First-principles data

## the aqueous cleavage of the Ge-Si bond of GeHF2-SiH3 (a cluster model of SiGe) by OH⁻, 3 further explicit waters, etchant at 1 mol/L, associative path
LC-ωPBE-D3(BJ)/SMD//B3LYP-D4 results
remark: this method missed its lab check; the change with temperature is unreliable; rough, as its top isn't a saddle; ωB97M-V's barriers for Ge and SiGe are far above those from measured etch rates
log10 of the Eyring rate per bond in s⁻¹ (80 °C, 1 mol/L of etchant): -8.4

## aqueous-phase oxidation by H2O2 of the Si-H bond in silicon modeled as a Si(SiH3)3-H cluster, 3 further explicit waters, etchant at 1 mol/L, multistep oxidation
r²SCAN-D4/SMD//B3LYP-D4 results
remark: this method missed its lab check; the change with temperature is unreliable
log10 of the Eyring rate per bond in s⁻¹ (80 °C, 1 mol/L of etchant): -5.2

## the aqueous oxidation of the Si-Ge bond of SiH2(GeH3)-GeH3 (a cluster model of SiGe) by H2O2 with HCl, 3 further explicit waters, etchant at 1 mol/L, its parts already together, one-step oxidation
PBE0-D3(BJ)/SMD//B3LYP-D4 results
remark: this method missed its lab check; the change with temperature is unreliable; ωB97M-V's barriers for Ge and SiGe are far above those from measured etch rates
log10 of the Eyring rate per bond in s⁻¹ (80 °C, 1 mol/L of preassociated etchant): -6.5

## aqueous cleavage of the Si-O bond of SiH2(OSiH3)-OSiH3 (a cluster model of hydrogen silsesquioxane) by acid hydrolysis with H3O⁺, 3 further explicit waters, etchant at 1 mol/L, associative path
LC-ωPBE-D3(BJ)/SMD//B3LYP-D4 results
remark: this method missed its lab check; the change with temperature is unreliable; probably too high, as the hydronium must stay beside the bond
log10 of the Eyring rate per bond in s⁻¹ (80 °C, 1 mol/L of etchant): -0.7
log10 of the Eyring rate per bond in s⁻¹ (160 °C, 1 mol/L of etchant): 0.0

## oxidation of the Si–H bond in SiF3-H by H2O2 in aqueous solution, 3 further explicit waters, etchant at 1 mol/L, multistep oxidation
r²SCAN-D4/SMD//B3LYP-D4 results
remark: this method missed its lab check; the change with temperature is unreliable
log10 of the Eyring rate per bond in s⁻¹ (80 °C, 1 mol/L of etchant): 7.4

## aqueous cleavage of the Ge-H bond of GeH(GeH3)2-H (a cluster model of germanium) by HF with HCl, 3 further explicit waters, etchant at 1 mol/L, its parts already together, direct path with no adduct
r²SCAN-D4/SMD//B3LYP-D4 results
remark: this method missed its lab check; the change with temperature is unreliable; ωB97M-V's barriers for Ge and SiGe are far above those from measured etch rates
log10 of the Eyring rate per bond in s⁻¹ (80 °C, 1 mol/L of preassociated etchant): -4.5

## the aqueous cleavage of the Si-C bond of Si(OH)3-CH2SiH3 (a cluster model of SiC or SiCO) by OH⁻, 4 further explicit waters, etchant at 1 mol/L, associative path
r²SCAN-D4/SMD//B3LYP-D4 results
remark: this method missed its lab check; the change with temperature is unreliable; B3LYP-D4 and ωB97M-V disagree, so the saddle may be misplaced
log10 of the Eyring rate per bond in s⁻¹ (80 °C, 1 mol/L of etchant): -3.1

## the aqueous cleavage of the Si-N bond of Si(OH)3-NHBH2 (a cluster model of SiBN) by HF with H3O⁺, 3 further explicit waters, etchant at 1 mol/L, its parts already together, associative path
LC-ωPBE-D3(BJ)/SMD//B3LYP-D4 results
remark: this method missed its lab check; the change with temperature is unreliable; ωB97M-V's Si-N barriers are far below those from measured etch rates
log10 of the Eyring rate per bond in s⁻¹ (80 °C, 1 mol/L of preassociated etchant): 1.4